First-principles data

Formula	Space group	Case	Functional	Remark	Result	experimental value
KGeVCl6	P312	-	HSE06 hybrid DFT	doubtful	theoretical largest energy gap near the Fermi level 1.609 eV	-
tetragonal ScRu2P2	I4/mmm	-	optB86b-vdW	doubtful: it includes the strain energy of another functional's geometry	ΔE_f -0.9 eV atom⁻¹	-
NpIr2	Fd-3m	-	BEEF-vdW	-	DOS within ~0.4 eV of E_F 2.073 states/eV per atom; spin polarization near the Fermi level 68.47 %; maximum spin magnetic moment on a single atom 3.706 μ_B	ordered moment = 0.6 μB (cubic Laves phase (MgCu2 type), for Np, neutron diffraction or Mössbauer)
hexagonal FeAl6Si2(10-10) surface	P-62m	thickness t = 5.8 Å	PBEsol+SOC	doubtful: it includes the strain energy of another functional's geometry	surface formation energy 1.1 J m-2	-
monoclinic Pb2TiRuO6	Pm	-	SCAN+rVV10	-	ΔE_f -1.8 eV atom⁻¹	-
tetragonal ordered Ta0.75Nb0.25Ru	P4/mmm	Pt replacing Ru (Pt_Ru) (site 4 of 4), 6.25% Pt substitution	r2SCAN+SOC	-	DOS within ~0.4 eV of E_F 0.740 states/eV per atom	-
tetragonal Zr4MnRh3	P4/mmm	-	HSE06 hybrid DFT	-	theoretical band-gap energy 0.0 eV	-
YbCu2Si2	-	film, in (100) orientation,, approximately 8 Å thick, with Pt on the outermost Cu sites	r2SCAN meta-GGA	-	DOS within ~0.2 eV of E_F 0.539 states/eV per atom	-
HMnCl3	P-1	sheet, 1 layer	DFT-LDA	not the ground state	ionization potential (IP) 6.1 eV	-
V5W4	I4/mmm	-	DFT (PBEsol)	-	DOS within ~0.4 eV of E_F 0.982 states/eV per atom	-
trigonal niobium disilicide	P3112	W replacing Nb (W_Nb), 1 out of 9	DFT (PBEsol)	-	DOS within ~0.4 eV of E_F 0.326 states/eV per atom	-
tetragonal ScPd14Ag	P4/mmm	neutral Pd monovacancy (V_Pd) (site 4 of 5), 32-atom host supercell, chemical potentials taken from the elemental phases	DFT-LDA	doubtful: it includes the strain energy of another functional's geometry	ΔE_f 1.8 eV	-
rhombohedral BaMgAgGa(11-20) surface	R3m	thickness t = 4.7 Å	DFT (PBEsol)	-	E_vac − E_F 3.2 eV	-
orthorhombic MgRhSi2(010) surface	Cmcm	thickness t = 17.9 Å	r2SCAN meta-GGA	-	surface formation energy 1.2 J m-2	-
cubic TiNb2Mo(110) surface	F-43m	thickness t = 6.8 Å	mBEEF	doubtful: it includes the strain energy of another functional's geometry	surface formation energy 2.2 J m-2	-
tetragonal GdPtSi(110) surface	I41md	thickness t = 7.2 Å	r2SCAN meta-GGA	doubtful: it includes the strain energy of another functional's geometry	surface formation energy 1.4 J m-2	-